Calculated properties

- tungsten manganese boride WMnB8 (P2/m): WC net magnetic moment μ 0.06 μB/atom
- YFe4B4 (P42/n): PBE net magnetic moment μ 0.09 μB/atom
- manganese iron nitride MnFe7N2 (P4/mmm): vdW-DF-cx net magnetic moment μ 2.00 μB/atom
- magnesium nickel oxide MgNiO2 (R-3m), biaxially strained by +1.2% in the (0001) plane: PW91 net magnetic moment μ 0.00 μB/atom